Computed values

compound  symmetry  theory  result
ZnGaCr4Se8  F-43m  r²SCAN  J_s 0.50 T; spin polarization at the Fermi level 87 %
orthorhombic Cr3NiP2  Pmc2_1, No. 26  r²SCAN  J_s 0.22 T; spin polarization at the Fermi level 30 %
Na3EuF7  Cm  r²SCAN  J_s 0.37 T
orthorhombic Yb3Pd4Ge4  Immm, No. 71  r²SCAN  J_s 0.035 T; spin polarization at the Fermi level -42 %
orthorhombic RbMnZrSe3  Cmcm, No. 63  r²SCAN+rVV10  J_s 0.30 T; spin polarization at the Fermi level -100 %
Cr3S4-type FeTi2S4  C2/m  r²SCAN  J_s 0.21 T; spin polarization at the Fermi level -65 %
orthorhombic Cu6TaO8  F222, No. 22  r²SCAN+U  J_s 0.062 T; spin polarization at the Fermi level -36 %
cubic Mn2TaAl  Fm-3m, No. 225  r²SCAN  J_s 0.92 T; spin polarization at the Fermi level 9 %
cubic Ni5PdTe8  F-43m, No. 216  r²SCAN  J_s 0.033 T; spin polarization at the Fermi level 7 %
CuMn2S4  Fd-3m  r²SCAN  J_s 0.67 T; spin polarization at the Fermi level 100 %
monoclinic Li2SrNpF8  C2, No. 5  r²SCAN  J_s 0.22 T
monoclinic Tl2Cr3Te6  C2/m, No. 12  r²SCAN+rVV10  J_s 0.31 T; spin polarization at the Fermi level 35 %
tetragonal Sr5In2Bi  I4/mcm, No. 140  r²SCAN  J_s 0.083 T; spin polarization at the Fermi level 11 %
tetragonal Ni12Sn3Si  P4/mmm, No. 123  r²SCAN  J_s 0.036 T; spin polarization at the Fermi level -46 %
monoclinic Fe5O3F7  C2, No. 5  r²SCAN+U  J_s 0.20 T
rhombohedral Sr6InCr(BO3)6  R-3, No. 148  r²SCAN+U  J_s 0.091 T
orthorhombic Np2ClF6  Immm, No. 71  r²SCAN+U  J_s 0.58 T; spin polarization at the Fermi level 100 %
hexagonal Ti3FePd2Al3  P-62m, No. 189  r²SCAN  J_s 0.13 T; spin polarization at the Fermi level 39 %
rhombohedral RbTl2PuI6  R3, No. 146  r²SCAN+U  J_s 0.12 T
(NH4)2Mn(H2P2O7)2·2H2O  P-1  r²SCAN+U+rVV10  J_s 0.16 T
Am2Hf2O7  Fd-3m  r²SCAN  J_s 0.93 T
K2Pu3O8(TeO3)2  P-1  r²SCAN+U  J_s 0.20 T
monoclinic Cs2YPuSe4  P2/m, No. 10  r²SCAN+rVV10  J_s 0.22 T
triclinic SrAg2NpCl8  P-1, No. 2  r²SCAN+U  J_s 0.099 T